DFT results

Task: estimate the r2SCAN+rVV10 result for ZrCl4 adsorbed on bare θ-TaN(0001), ending in Ta (coverage 1.12 per nm², intact) (remark: partly dissociated, with a bond stretched by over 18%; the surface is metastable, as it has a lower form; at best metastable, as a reacted form is lower in r2SCAN+rVV10).
Answer: shortest bond from adsorbate Zr to surface Ta 2.73 Å, shortest bond from adsorbate Cl to surface Ta 2.52 Å and largest change in Zr-Cl bond length on adsorption 0.530 Å